Computed values

r2SCAN meta-GGA predicts that HfSnPt2S8 in C2/m has an energy relative to the C2/m ordering with 67% unlike pairs of 0.070 meV per atom.